First-principles data

surface reaction MoOCl₄(a) → MoCl₄(a) + O(a) on the Si termination of hexagonal MoSi₂(101̄1) | harmonic transition-state theory on rev-vdW-DF2 (remark: this method missed its lab check on barriers; it probably has a faster way to split; only an estimate, as no saddle converged; further bonds break past the saddle) | lg(k_fwd/s⁻¹) at 200 °C: 6.5 | lg(k_fwd/s⁻¹) at 300 °C: 7.6 | lg(k_fwd/s⁻¹) at 400 °C: 8.5 | log₁₀ of the surface reaction probability per collision from the gas phase at 300 °C: 0.0
Mo_Al defect 5.5 Å beneath the Al-terminated (110) surface of γ-TiAl, indexed on the four-atom unit cell | rev-vdW-DF2 | Mo z-coordinate relative to the top atoms of the clean slab (positive towards vacuum): -5.53 Å | shift of Mo from its lattice site: 0.01 Å | minimum Mo–Ti interatomic distance: 2.77 Å | minimum Mo–Al interatomic distance: 2.81 Å | Bader charge on Mo: -1.48 e | Δr_max (host atoms): 0.08 Å
3C-SiC:Al (F-43m, 1.56% of Si sites, [Al] = 7.6×10²⁰ cm⁻³), neutral dopants in a periodic supercell, undoped r2SCAN lattice parameters, without SOC | TASK on r²SCAN geometries (remark: not checked against measurements) | free-hole count per dopant: 1
wurtzite GaN (space group P63mc), interstitial Ag, in its lowest form at each charge | DD-r²SCAN (remark: not checked against measurements) | V_rel (q = +1, E_F = VBM): 19.1 Å³ | ΔV_rel (q = +1, E_F = E_C): 25.1 Å³ | linear strain dependence of the formation energy under in-plane biaxial tension on (001), defect charge +1, Fermi level pinned at the valence band edge: -335 meV/% | dE_f/dε for uniaxial stress ∥ [100] (ε > 0 in tension, q = +1, E_F = E_VBM, min. over orientations): -118 meV/% | upper limit over orientations of the formation energy vs. tensile strain slope, uniaxial stress along [100], charge +1, Fermi energy at the valence band edge: -102 meV/%
monoclinic HfO2 (space group P21/c), S on O's site, on the O site with 3 Hf neighbours at a mean 2.08 Å, net spin 0 μB at charge +4 and 1 μB at charge +3, in a metastable form at charge +3 | HISS (remark: it has rearranged away from the named sites; the same atoms are lower as another defect; one charge is never the lowest (negative U)) | generalized coordinate change ΔQ, charge states +4/+3: 5.41 amu^½ Å | largest atom displacement on changing charge state, +4/+3: 0.59 Å
amorphous InGaZnO4, Zn atom (bonded to 4 O; to 5 O without the defect; 3.50 Å from the defect) at an O vacancy (charge 0; the missing O was bonded to 1 In, 1 Ga and 2 Zn; nearest metals Ga at 1.5 Å, Zn at 1.7 Å, In at 2.3 Å, Zn at 2.6 Å and Zn at 3.3 Å) | r2SCAN (remark: such values missed their lab check; a learned potential made the glass) | C_Q(⁶⁷Zn): -29.1 MHz | quadrupolar asymmetry: 0.83
clean Si(001)-2×1, with one Ga atom in the nearest like top site that isn't bonded to the site, reaction SiH2Cl2(g) → SiHCl2* + H* (dissociative adsorption) at the two atoms of one dimer (bare Si and bare Si), 2.36 nm² cell | r²SCAN+rVV10 (remark: not checked against measurements) | adsorption energy prior to reaction, negative for binding: -0.58 eV | ΔE_rxn from the separated reactants to the product: -2.40 eV
the gas-phase dissociative electron attachment e⁻ + SiFCl3 → SiCl3 + F⁻ | CCSD(T)//ωB97X-D3(BJ) (remark: not checked against measurements) | 0 K thermochemical limit for the reaction: 3.33 eV
O-site vacancy in amorphous quaternary In–Ga–Zn–O, In:Ga:Zn = 1:4:1, realization no. 4 of the 174-atom cell, electron chemical potential at the CBM, atomic reference ½O₂ | HSE06 (remark: a learned potential made the glass; not checked against measurements) | defect formation energy at the lowest-energy site, q = +2: 2.86 eV | defect formation energy at the lowest-energy site, q = 0: 2.34 eV
amorphous oxide with a metal composition of In:Ga:Zn = 4:2:3, O atom (bonded to 2 In and 2 Zn at 1.92 to 2.27 Å), pristine, quenched model 5 | r2SCAN (remark: such values missed their lab check; a learned potential made the glass) | oxygen-17 quadrupolar coupling C_Q: 3.56 MHz | quadrupolar asymmetry: 0.61
silicon carbide (space group F4̄3m), PKA on the C sublattice, struck atom coordinated to 4 Si, 184 atoms per cell, 0 K, momentum transfer along [-0.08 -1 -0.75], 33° off the direction to a bonded atom, C lying 3.0 Å downrange at a lateral offset of 0.5 Å | r²SCAN molecular dynamics (remark: not checked against measurements; the damage lies in a narrow window, as a stronger kick left none) | displacement threshold T_d for residual damage of any type: 28.4 eV | threshold displacement energy for Frenkel pair formation (not necessarily involving the struck atom): 34.2 eV
amorphous In-Ga-Zn oxide (In:Ga:Zn = 1:1:2), O atom (neighbours Zn at 1.89 Å (which has 4 O), Zn at 1.98 Å (3 O), Zn at 2.05 Å (4 O), Zn at 2.27 Å (4 O); 2.54 Å from the defect) at an O vacancy holding two H (charge 0; as two H on metals; the missing O was bonded to 1 In and 3 Zn; nearest metals Zn at 1.8 Å, In at 2.1 Å, Zn at 2.1 Å, Zn at 2.6 Å and Zn at 3.5 Å) | LAK on r²SCAN geometries (remark: such values missed their lab check; a learned potential made the glass) | oxygen-17 quadrupolar coupling C_Q: 1.64 MHz | quadrupolar asymmetry: 0.49